SOGGA predicts that La2ZnAg7 (Amm2) has a formation enthalpy of -0.11 eV atom⁻¹.
TPSS gives Bi2Si2O7 (C2/m) a formation enthalpy of -2.17 eV atom⁻¹.